Computed values

* ordered Mg0.4Zn0.6Se0.4Te0.6(11-20) slab (R3m), 6.4 Å thick: HSE06 hybrid DFT conduction band minimum below the vacuum level 3.17 eV
* NbRhCuIn(110) slab (F-43m), 4.4 Å thick: BLYP work function φ 3.79 eV
* AuCu5Zn2 (Pbam), gold-site silver, 1/4 substitution: GGA-PBEsol DOS within ~0.4 eV of EF 0.293 states/eV per atom
* Hf2CuGa(110) slab (Fm-3m), 9.2 Å thick: r2SCAN meta-GGA surface energy σ 1.82 J/m^2
* PuCl3(0001) slab (P63/m), 8.3 Å thick: PBEsol+U+SOC conduction band minimum below the vacuum level 3.82 eV
* Mg2LaAg (F-43m), magnesium-site aluminum (next to 4 Ag and 4 Mg), 1/16 substitution: r2SCAN+SOC DOS within ~0.4 eV of EF 0.495 states/eV per atom
* hexagonal BaFeO3, neutral oxygen vacancy defect (site 1 of 2), calculated in a cell of 30 atoms: GGA-PBEsol DOS within ~0.4 eV of EF 0.340 states/eV per atom, spin polarization near the Fermi level -54.46 %, total spin magnetic moment of the cell 18.49 μB, maximum site-projected spin moment 3.045 μB
* Zr2Pt3Si4 (Cmce): SevenNet-l3i5 (machine-learned potential) cell volume per atom 15.9 A^3/atom